{"compound": "Nb4V2Cu3Au", "space_group": "Amm2", "method": "r2SCAN+SOC", "remark": "doubtful: it includes the strain energy of another functional's geometry", "energy of mixing from Nb2VAu2 and Nb2VCu2 in the I4/mmm structure [meV/atom]": -5.505}